DFT results

Formula, Symmetry, System, Method, Remark, Result
Ru4Ta3NbC6, P1, -, DFT-r2SCAN, -, mean atomic volume 11.8 Å³ per atom
PtTe, "R-3m, No. 166", "germanium on the tellurium site, 1 in 14", MACE-MPA-0 (machine-learned potential), doubtful: it includes the strain energy of another functional's geometry, energy of substitution 0.33 eV
BeZn3Se4, "P-43m, No. 215", "copper on the zinc site, 1 in 12", vdW-DF3-opt1, -, calculated largest gap near EF 1.491 eV; calculated energy gap between occupied and unoccupied states 0.000 eV
Na2MnSnSe4, "P-4, No. 81", -, B1WC, -, calculated largest gap near EF 2.319 eV; calculated energy gap between occupied and unoccupied states 2.319 eV; maximum atom-resolved spin moment 4.382 μ_B
Hf2Ta3(001) slab, "C2/m, No. 12", 11.6 Å film, DFT-PBEsol, -, average DOS within approximately ±0.2 eV of the Fermi level 1.337 states/eV per atom
Co2Pt(100) slab, "Pnma, No. 62", 5.1 Å film, DFT-HSE06, -, calculated band-gap energy 0.00 eV
Ga3Al2N4P, "Cm, No. 8", "neutral missing gallium atom (site 3 of 3), 30-atom cell", DFT-HSE06, doubtful: the result may have an error that comes from the set-up or the analysis, maximum atom-resolved spin moment 0.135 μ_B
HfTiSe2Te2, "P-3m1, No. 164", "neutral missing tellurium atom, 54-atom cell, from the pure elements", MS1, doubtful: it includes the strain energy of another functional's geometry, formation energy E_f 2.47 eV
CaSc2In3(101) slab, "P4/mmm, No. 123", 13.6 Å film, HSE12s, -, electron work function 3.51 eV
Ti2Ni3Cu, "P-3m1, No. 164", -, DFT-HSE06, -, average DOS within approximately ±0.4 eV of the Fermi level 0.621 states/eV per atom
Ta3NbS8, "R-3m, No. 166", -, DFT (LDA), -, average DOS within approximately ±0.4 eV of the Fermi level 0.486 states/eV per atom
MgNiO3, R-3, -, DFT-HSE06, doubtful, hole eff. mass (directional harmonic avg.) 1.499 m0